Calculated properties

Task: estimate the r2SCAN+SOC result for hexagonal Sr$_{3}$RhIn$_{3}$Sn$_{2}$(10$\bar{1}$0) (P$\bar{6}$2m) (6.7 Å film) (remark: doubtful: it includes the strain energy of another functional's geometry).
Answer: surface energy σ 0.76 J m⁻²

Q: What does DFT-r2SCAN give for antimony at the lead position ($\mathrm{Sb_{Pb}}$) in trigonal PbSn$_{2}$S$_{3}$ (P$\bar{3}$m1) (1 in 4) (remark: doubtful: it includes the strain energy of another functional's geometry)?
A: The ΔE$_{sub}$ is 1.66 eV.

Q: What does DFT-PBEsol give for tetragonal Co$_{2}$Ni$_{3}$Cu$_{2}$(100) (I4mm) (4.9 Å film)?
A: The density of states within about 0.2 eV of the Fermi energy is 1.193 states/eV per atom, the electron spin polarization in an energy window around E$_{F}$ is -73.59 % and the largest atomic spin magnetic moment is 1.914 μ_B.

Q: What does DFT-r2SCAN give for LaCoAl (Pbcm)?
A: The density of states within about 0.4 eV of the Fermi energy is 0.695 states/eV per atom.

Q: What does DFT-PBEsol give for the (101) surface of Ti2Ge (P4/nmm) (9.7 Å film)?
A: The density of states within about 0.2 eV of the Fermi energy is 1.326 states/eV per atom.

Task: estimate the rev-vdW-DF2 result for a neutral missing scandium atom ($\mathrm{v_{Sc}}$) in tetragonal ScTiCu$_{4}$Al$_{2}$ (P4/mmm) (32-atom cell, from the pure elements) (remark: doubtful: it includes the strain energy of another functional's geometry).
Answer: defect formation energy 2.63 eV

Task: estimate the DFT-r2SCAN result for monoclinic Rb$_{2}$TcBr$_{2}$I$_{4}$(001) (C2/m) (12.6 Å film).
Answer: density of states within about 0.2 eV of the Fermi energy 1.374 states/eV per atom

Task: estimate the r2SCAN+rVV10 result for hexagonal Co$_{2}$Al$_{5}$ (P6$_{3}$/mmc).
Answer: formation energy per atom -0.41 eV atom⁻¹
In the lab, it shows a formation enthalpy of -294 kJ/mol (ε).

Q: What does DFT-PBEsol give for S substituting for Ga (3-fold site) in FeGa3 (P42/mnm) (1 in 24) (remark: doubtful: the moment doesn't fit the electron count, so bands are partly filled on this k-mesh)?
A: The calculated E$_{LUMO}$ − E$_{HOMO}$ is 0.000 eV.

Q: What does DFT-HSE06 give for ruthenium at the iron position ($\mathrm{Ru_{Fe}}$) in rhombohedral BaFe$_{2}$B$_{2}$O$_{7}$ (R32) (1 in 6) (remark: not the ground state; doubtful)?
A: The calculated max. energy gap near E$_{F}$ is 2.217 eV, the calculated E$_{LUMO}$ − E$_{HOMO}$ is 2.217 eV, the total spin magnetic moment of the cell is 24 μ_B and the largest atomic spin magnetic moment is 4.186 μ_B.

Q: What does DFT-r2SCAN give for the neutral copper interstitial ($\mathrm{Cu_{i}}$) in rhombohedral Na$_{2}$LiIrCl$_{6}$ (R3) (40-atom cell, from the pure elements)?
A: The defect formation energy is 1.93 eV.

Q: What does DFT-r2SCAN give for orthorhombic LuAlLa$_{6}$O$_{2}$ (Pmma)?
A: The calculated density is 6.655 g cm⁻³, the average distance from each atom to its closest neighbor is 2.741 Å, the a is 7.226 Å, the b-axis length is 5.090 Å, the c is 14.48 Å and the mean interatomic distance between aluminum and its 12 nearest neighbouring atoms is 3.583 Å.

Task: estimate the PET-OMAD-S (machine-learned potential) result for orthorhombic SrAs(100) (Immm) (11.4 Å film).
Answer: surface energy σ 0.62 J m⁻²

Q: What does DFT-PBEsol give for a neutral lanthanum antisite on the platinum site ($\mathrm{La_{Pt}}$) (site 1 of 2) in orthorhombic La$_{5}$Pt$_{2}$Sn (Fmmm) (32-atom cell)?
A: The density of states within about 0.4 eV of the Fermi energy is 1.062 states/eV per atom.

Task: estimate the r2SCAN+D3(BJ) result for ZrTi3S4Se4 (Cm) (remark: doubtful: the cell and its end members may not have kept one structure).
Answer: alloy formation enthalpy from the P63mc parent compounds ZrSSe and TiSSe 19.34 meV per atom

Task: estimate the HSE06+BSE result for TiO$_{2}$(B).
Answer: E$_{B}$ of the lowest-lying direct exciton 0.557 eV, lowest dipole-allowed exciton energy 4.073 eV and n at 589 nm including e–h interaction 2.458
In the lab, TiO2 (anatase, I41/amd) shows a refractive index of 2.54 (at 550 nm, mean over crystal directions). In the lab, TiO2 (rutile, P42/mnm) shows an exciton binding energy of 4 meV (1.6 K, approximate, 1s exciton peak below main edge, wavelength-modulated optical absorption).